DFT results

[r²SCAN, with a core hole] orthorhombic Zr₃OsB₄ [Pmmm], element: B: mean E_B(B 1s) with the core hole included = 187.44 eV, range of B 1s core-level binding energies across sites = 0.14 eV